Within LAK on r2SCAN geometries, an In atom (bonded to 5 O; 3.41 Å from the defect) at interstitial H (charge -1; as a hydroxyl; nearest metals Ga at 2.5 Å, In at 2.6 Å, Zn at 2.8 Å, Zn at 2.9 Å and In at 3.1 Å) in am-InGaZnO$_4$ (remark: such values missed their lab check, which had only other elements; a learned potential made the glass; it may ionize in a larger cell; metals trap two of the electrons, and in HSE06 such forms are almost never as stable as charge +1; the sign means little, as η is near 1) is found to have a quadrupole coupling C_Q of ¹¹⁵In of -161 MHz.